DFT results

crystal  symmetry  case  method  remark  result
B-Nb2O5  C2/c, no. 15  C dopant on a Nb site, at the chemical-potential limit giving the lowest formation energy, Δμ(C) = -1.89 eV, Δμ(Nb) = -7.36 eV (elemental references)  r2SCAN with HSE06 band edges  not checked against measurements  formation energy in the +3 charge state with the Fermi level at the valence band maximum -2.12 eV; formation energy in the +2 charge state with the Fermi level at the valence band maximum -0.15 eV; formation energy in the +1 charge state with the Fermi level at the valence band maximum 1.73 eV; formation energy in the -1 charge state with the Fermi level at the valence band maximum 4.40 eV; ΔHf (EF = E_VBM + Eg/2) 2.37 eV
amorphous In-Ga-Zn oxide (In:Ga:Zn = 1:4:1)  -  O atom (bonded to 2 Ga and 1 Zn; 3.51 Å from the defect) at interstitial H (charge -1; as a hydroxyl; nearest metals Ga at 2.4 Å, Ga at 2.4 Å, Ga at 2.4 Å, Ga at 2.5 Å and Ga at 2.8 Å)  LAK on r2SCAN geometries  such values missed their lab check; a learned potential made the glass; it may ionize in a larger cell; metals trap two of the electrons, and in HSE06 such forms are almost never as stable as charge +1  ¹⁷O quadrupole coupling constant (C_Q) 5.22 MHz
zb-AlN:Cr with Cr on 33.3% of cation sites  -  zero stress, one Al32Cr16N48 special quasirandom structure (SQS)  r2SCAN+rVV10  the same calculation in HSE06 missed its lab check; an electronic state is unsure; a structure has almost no gap, so the k-mesh may be too coarse  calculated bandgap (counting any defect levels) 0.04 eV
SiH3CH3 adsorbed on Si-terminated tetragonal WSi2(112)  -  -  optB88-vdW//rev-vdW-DF2  the same calculation in rev-vdW-DF2 missed its lab check on binding energies  harmonic Gibbs free energy of adsorption at 10 Pa and 200 °C 0.66 eV; harmonic Gibbs free energy of adsorption at 10 Pa and 300 °C 0.86 eV; harmonic Gibbs free energy of adsorption at 10 Pa and 400 °C 1.06 eV
InGaZnO4 in the amorphous state  -  O atom (bonded to 2 In and 1 Ga; 3.61 Å from the defect) at an O vacancy (charge 0; the missing O was bonded to 3 In; nearest metals In at 1.7 Å, In at 1.8 Å, In at 2.1 Å, Zn at 3.1 Å and In at 3.2 Å)  HSE06 on r2SCAN geometries  such values missed their lab check; a learned potential made the glass  ¹⁷O quadrupole coupling constant (C_Q) 2.85 MHz
gas-phase reaction Sb(OMe)3 + NH3 → Sb(NH2)(OMe)2 + MeOH  -  -  transition-state theory on r2SCAN-D4//PBE0-D3(BJ)  not checked against measurements; the barrier from the reactants' complex may be much higher  log10 of the reaction frequency per molecule (s⁻¹) in 100 Pa of co-reactant at 200 °C -2.4; log10 of the reaction frequency per molecule (s⁻¹) in 100 Pa of co-reactant at 300 °C -1.6; log10 of the reaction frequency per molecule (s⁻¹) in 100 Pa of co-reactant at 400 °C -1.0
polar orthorhombic (Pca21) ZrO2 with Sc on 6.25% of the cation sites and compensating vacancies on 1.56% of the O sites  -  (111) film at +2% biaxial strain, one quasi-random Zr30Sc2O63 cell, single domain, axis 1 the long one and 3 along the polarization as counted from fluorite  DFT (r2SCAN)  not checked against measurements  elastic constant C11 258 GPa; elastic constant C22 360 GPa; elastic constant C33 368 GPa; elastic constant C23 111 GPa; elastic constant C13 66 GPa; elastic constant C12 90 GPa
Ce-doped tetragonal Hf0.5Zr0.5O2 (P42/nmc) with 6.25% of the cation sites substituted  -  film constrained in plane to the (111) net of the polar phase, biaxially strained by +1%, own lowest-energy orientation, alloy modeled by one Hf15Zr15Ce2O64 SQS  r2SCAN+rVV10  this method missed its lab check  film energy relative to the polar orthorhombic phase (Pca2_1) film 39.6 meV per formula unit
amorphous Si3N4 surface with 4.3 NH2 nm⁻² and 4.3 NH nm⁻²  -  reaction Mo(cht)(CO)3 → Mo(cht)(CO)2* + CO (Mo(cht)(CO)3 = tricarbonyl(cycloheptatriene)molybdenum) at a full inhibitor layer of acetic acid (bound by AcOH + NH2* → C2H3O2* + NH3; 4.3 per nm²), less one molecule per cell,, supercell area 1.16 nm², p_gas = 10 Pa  transition-state theory on ωB97M-V//r2SCAN+rVV10  not checked against measurements; its edge-sharing tetrahedra may be unusually reactive; one patch of a glass that a learned potential made; the slab has a lower form; with estimated vibrations  log10(k/s⁻¹) from the adsorbed state at 250 °C -0.9
gaseous BeI  -  name: beryllium monoiodide  binary-encounter-Bethe (BEB) theory on Hartree-Fock orbitals with an ωB97M-V threshold  not checked against measurements  peak value of the total electron ionisation cross-section Q_ion 7.77 Å²; incident electron energy at maximum ionization cross section 50 eV
MoSSe/MoSSe bilayer (AbA BcB, bottom layer Se-Mo-S, top layer S-Mo-Se, both read upward)  -  anion positions in capital letters, lowest atomic plane first  rev-vdW-DF2 with spin-orbit coupling  not checked against measurements  valence band splitting at the K point (top two bands) 79 meV; difference in mean electrostatic potential at the atomic sites (upper layer minus lower) -73.9 mV
4H-SiC (P63mc) with Sb on 1.56% of the C sites (7.6×10²⁰ cm⁻³)  -  periodic array of neutral dopants, site beside 4 Si (hexagonal), at the undoped r2SCAN lattice, site symmetry 3m, no spin-orbit coupling  HSE06 on r2SCAN geometries  not checked against measurements; another form is close in energy, and other methods may prefer it  Fermi level position above the conduction band edge of the undoped host in the rigid-band approximation (RBA) at the same electron count 0.288 eV; rigid-band density of states at the Fermi level of the undoped host at the same electron concentration 5.6e+21 per eV per cm³
reaction (MeCp)* → cyclo[C(CH2)CHCHCHCH]* + H* on Ir(111)  -  -  rev-vdW-DF2  this method missed its lab check  activation barrier relative to the adsorbed reactant 0.51 eV
4H-SiC  P63mc  interstitial Au, in the lowest form on its migration path  hybrid DFT (HSE06)  a rival form or path lies close; not checked against measurements  trace of the relaxation volume tensor for q = -1, EF at the VBM 21.0 Å^3; relaxation volume in charge state -1 with the Fermi level at the conduction band minimum 20.6 Å^3
Pca21-phase HfO2 doped with 6.25% Al and 3.12% Ti (cation-site basis) and containing 1.56% compensating O vacancies (O-site basis)  -  fully relaxed, one Hf29Al2TiO63 SQS, uniform shift-across (SA) switching path through Pbcm, O passing through the cation planes  DFT (PBEsol)  not checked against measurements  ferroelectric switching energy barrier 149.5 meV per formula unit; energy of the switched state referenced to the as-built state, dopants staying on the same sites 10.9 meV per formula unit; c-axis spontaneous polarization, half the polarization change on switching 73.2 μC/cm2
5-layer stack of WSe2 in AbA CaC AbA CaC AcA stacking  -  anion positions in capital letters, lowest atomic plane first  DFT-LDA  not checked against measurements; the LDA lacks long-range dispersion  interlayer binding energy per interface 12.68 meV/Å^2